DFT-PBEsol gives V4Mo5(110) surface [I4/mmm] (film 6.5 angstroms in thickness) a surface energy of 3.1 J/m².